Calculated properties

| crystal | case | method | ²⁷Al quadrupolar coupling constant [MHz] | net unpaired spin inside the atomic Voronoi polyhedron [electrons] |
|---|---|---|---|---|
| 2H-aluminum nitride | $\mathrm{Cr_{Al}}$, charge -1, spin 2, about C3v symmetry, nucleus: Al with 4 N at 1.85 to 1.91 Å, 3.08 Å from the atom with the most spin, mean of 3 alike | DD-PBE0 on HSE06 geometries | -2.07 | 0.004 |